DFT results

Q: What does DFT (PBE) give for a neutral antimony interstitial in Pd2BiSb (P-6m2, hexagonal) (cell size N_atoms = 32)?
A: The electronic density of states near the Fermi level (within about 0.4 eV) is 0.480 states/eV per atom.

Q: What does GFN1-xTB (tight binding) give for a neutral fluorine interstitial defect in diamond-cubic Ge (cell size N_atoms = 32)?
A: The electronic density of states near the Fermi level (within about 0.4 eV) is 0.124 states/eV per atom.

Q: What does r2SCAN meta-GGA give for MgNi2Ga (Fm-3m, cubic)?
A: The electronic density of states near the Fermi level (within about 0.4 eV) is 0.566 states/eV per atom.

Task: estimate the DFT (PBEsol) result for melonite (NiTe2).
Answer: electronic density of states near the Fermi level (within about 0.4 eV) 0.520 states/eV per atom

Task: estimate the DFT (PBEsol) result for WTaGeSi3 (P4mm).
Answer: electronic density of states near the Fermi level (within about 0.4 eV) 0.237 states/eV per atom

Q: What does DFT (PBE) give for a neutral H interstitial in GaCCl (P-3m1) (24-atom cell)?
A: The electronic density of states near the Fermi level (within about 0.4 eV) is 0.127 states/eV per atom.

Q: What does DFT-LDA give for hexagonal NbSi2?
A: The electronic density of states near the Fermi level (within about 0.4 eV) is 0.323 states/eV per atom.

Q: What does revPBE+D3(BJ) give for a selenium-on-antimony substitution in SrCuSb (P63/mmc, hexagonal) (1 out of 8) (remark: doubtful)?
A: The electronic density of states near the Fermi level (within about 0.4 eV) is 0.248 states/eV per atom.

Q: What does r2SCAN meta-GGA give for a vanadium-on-niobium substitution in TaNb2P3 (P-6m2, hexagonal) (1 out of 8)?
A: The electronic density of states near the Fermi level (within about 0.4 eV) is 0.250 states/eV per atom.

Q: What does DFT (PBE) give for Au substituting for Pt (6-fold site) in Pt2HgSe3 (P-3m1) (12.5% Au)?
A: The electronic density of states near the Fermi level (within about 0.4 eV) is 0.223 states/eV per atom.

Q: What does r2SCAN meta-GGA give for a neutral indium vacancy in InGaP2 (R-3m, rhombohedral) (cell size N_atoms = 28)?
A: The electronic density of states near the Fermi level (within about 0.4 eV) is 0.502 states/eV per atom.

Q: What does r2SCAN+D3(BJ) give for a chlorine-on-sulfur substitution in Hf2SSe2Te (P3m1, trigonal) (25% Cl-doped) (remark: doubtful)?
A: The electronic density of states near the Fermi level (within about 0.4 eV) is 0.233 states/eV per atom.

Q: What does DFT (PBE) give for a niobium-on-zirconium substitution (site 2 of 4) in Zr8C3N5 (Cmm2, orthorhombic) (6.25% Nb-doped)?
A: The electronic density of states near the Fermi level (within about 0.4 eV) is 0.283 states/eV per atom.

Task: estimate the DFT (PBEsol) result for Au substituting for Hg (next to 3 S and 1 Te) in Hg2STe (R3m) (1 in 14).
Answer: electronic density of states near the Fermi level (within about 0.4 eV) 0.158 states/eV per atom

Q: What does TPSS give for a neutral oxygen interstitial defect in Zr2N (P42/mnm, tetragonal) (cell size N_atoms = 24)?
A: The electronic density of states near the Fermi level (within about 0.4 eV) is 0.477 states/eV per atom.

Q: What does DFT (PBEsol) give for CuNiSn8 (C222, orthorhombic)?
A: The electronic density of states near the Fermi level (within about 0.4 eV) is 0.411 states/eV per atom, the Γ-point frequency of the computational cell's topmost phonon branch is 178.0 cm-1 and the alloy formation enthalpy from the Ccce parent compounds CuSn4 and NiSn4 is -1.982 meV/atom.

Task: estimate the DFT (PBEsol) result for a nickel-on-platinum substitution in PtCuAl2 (P4mm, tetragonal) (1 out of 8).
Answer: electronic density of states near the Fermi level (within about 0.4 eV) 0.334 states/eV per atom

Q: What does r2SCAN meta-GGA give for a neutral Nb vacancy in Nb2CN (P-3m1) (36-atom cell)?
A: The electronic density of states near the Fermi level (within about 0.4 eV) is 0.345 states/eV per atom.

Task: estimate the GFN1-xTB (tight binding) result for Si2CGe (P-4m2).
Answer: electronic density of states near the Fermi level (within about 0.4 eV) 0.112 states/eV per atom

Task: estimate the optB88-vdW result for a tantalum-on-titanium substitution (8-fold site) in Ti7Nb3Si6 (P-62m, hexagonal) (7.14% Ta-doped).
Answer: electronic density of states near the Fermi level (within about 0.4 eV) 0.847 states/eV per atom

Q: What does PBE+D3(BJ) give for Ga2AsBi (R3m, rhombohedral)?
A: The electronic density of states near the Fermi level (within about 0.4 eV) is 0.114 states/eV per atom.

Q: What does DFT (PBEsol) give for a silver-on-zinc substitution in NiZnSn2 (P-3m1, trigonal) (16.7% Ag doping, -2% biaxial strain in the (0001) plane)?
A: The electronic density of states near the Fermi level (within about 0.4 eV) is 0.391 states/eV per atom.

Task: estimate the PBE+D3(BJ) result for a neutral Se vacancy in TaWS2Se2 (P-6m2) (24-atom cell) (remark: doubtful).
Answer: electronic density of states near the Fermi level (within about 0.4 eV) 0.419 states/eV per atom

Q: What does r2SCAN meta-GGA give for a silver-on-palladium substitution (8-fold site) in CaPd5 (P6/mmm, hexagonal) (1 out of 30)?
A: The electronic density of states near the Fermi level (within about 0.4 eV) is 0.759 states/eV per atom.